IrGe2 in Fm-3m
functional: GGA-PBEsol
compression modulus: 159 GPa

Hg3BeS2Se2 in Cmm2
functional: GGA-PBEsol
compression modulus: 61 GPa

TiTa2Mo in P4_2/mmc, no. 131
functional: EAM (force field)
compression modulus: 175 GPa

Au in Fm-3m, no. 225
functional: GGA-PBEsol
compression modulus: 175 GPa
expt.: bulk modulus = 171 GPa (isothermal)

Ti4NbN4 in I4/m, no. 87
functional: HSE
compression modulus: 279 GPa

In4AlP4As in R3m, no. 160
functional: PET-OMAD-S+D3(BJ) (machine-learned potential)
compression modulus: 71 GPa

Al4B3P3As4 in R3m
functional: MACE-MPA-0 (machine-learned potential)
compression modulus: 80 GPa

CaSnCl6 in R-3, no. 148, lattice parameters set to CaTiCl6 values
functional: r²SCAN
compression modulus: 32 GPa

Ta4V5 in I4/mmm, no. 139
functional: r²SCAN
compression modulus: 194 GPa

ScPtCuAl in F-43m, no. 216
functional: PET-OMat-S (machine-learned potential)
compression modulus: 132 GPa

MgZn3Te4 in P-43m, no. 215
functional: HSE
compression modulus: 45 GPa

Mn3Si in Fm-3m
functional: r²SCAN
compression modulus: 151 GPa

NiGeO3 in R-3, no. 148
functional: rigid-ion Morse (force field)
compression modulus: 200 GPa

Zn2GePbAs4 in I-42m
functional: MACE-MPA-0 (machine-learned potential)
compression modulus: 55 GPa

C10Br22 in P-1, no. 2
functional: HSE06+D3(BJ)
remark: doubtful: the cells may differ in a second way, such as a distortion that only some of them made, so their differences needn't come from the stated change
compression modulus: 11 GPa

Mn2Al in I4/mmm, no. 139
functional: HSE
compression modulus: 212 GPa

Ag2Cu3 in R-3m
functional: PET-OMat-S (machine-learned potential)
compression modulus: 114 GPa

Lu3NbO7 in Pnma, no. 62
functional: r²SCAN
compression modulus: 149 GPa

MgNbCu2 in Fm-3m
functional: r²SCAN
compression modulus: 133 GPa

CaMnPH in P6_3mc, no. 186
functional: MACE-MPA-0 (machine-learned potential)
remark: not the ground state
compression modulus: 44 GPa

YInIr2O7 in Imma
functional: SevenNet-l3i5 (machine-learned potential)
compression modulus: 190 GPa

CrAg3 in I4/mmm
functional: r²SCAN
compression modulus: 99 GPa

MgCdZnSe3 in P6_3mc, no. 186
functional: MACE-MPA-0 (machine-learned potential)
compression modulus: 46 GPa

Hf2Al2C3 in C2/m, no. 12
functional: MACE-MPA-0 (machine-learned potential)
compression modulus: 179 GPa